DFT results

When a substitutional W impurity at the vanadium site (W_V) in Ti4VGe3 (C2/c) (sublattice concentration 1/4) is calculated with PET-OMat-S (machine-learned potential), the ΔE_sub is 0.38 eV.
We ran r2SCAN on the (1 0 0) surface plane of CaMgSb2 (Pmmn) (10.9-Å-thick slab) and found that its surface energy γ is 0.79 J/m².
We ran PBEsol on Mg2ZnCd3Se4Te2 (Cm) and found that its E_f is -0.71 eV atom⁻¹.
We ran r2SCAN on the (1 0 0) surface plane of PdAgO2 (C2/m) (17.2-Å-thick slab) and found that its E_vac − E_CBM is 3.94 eV.
We ran PBEsol on NiCo2Pd (P3m1) and found that its average DOS within approximately ±0.4 eV of the Fermi level is 1.067 states/eV per atom, its spin polarization near EF is -57.67 % and its largest local spin magnetic moment μ_spin is 1.776 μ_B.
We ran SCAN on RbAgO2 (Cmcm) and found that its E_f is -0.85 eV atom⁻¹.
When the (1 1 0) surface plane of TiNbVIr (F-43m) (8.7-Å-thick slab) is calculated with HSE12s (remark: doubtful: it includes the strain energy of another functional's geometry), the surface energy γ is 2.63 J/m².
When Nb10CuRh (C2/m) is calculated with WC, the average DOS within approximately ±0.4 eV of the Fermi level is 0.974 states/eV per atom.
We ran PBEsol on the (001) surface of BaCuBSe3 (C2/m) (7.1 Å film) and found that its ionization potential is 4.29 eV.
When the (1 0 0) surface plane of UAs2 (P4/nmm) (5.9-Å-thick slab) is calculated with LDA (remark: doubtful: it includes the strain energy of another functional's geometry), the surface energy γ is 1.63 J/m².
When SrGe2 (R-3m) is calculated with SG4, the calculated highest occupied to lowest unoccupied eigenvalue gap is 0.000 eV.
We ran r2SCAN on a substitutional S impurity at the Cl site (S_Cl) in AgBi2Se3Cl (P21/m) (sublattice concentration 1/4) and found that its lattice constant a is 8.075 Å, its cell length b is 4.151 Å, its cell parameter along the c axis is 11.13 Å, its average distance from the impurity site to the 2 nearest atoms is 2.760 Å and its volume change per atom is -0.892 %.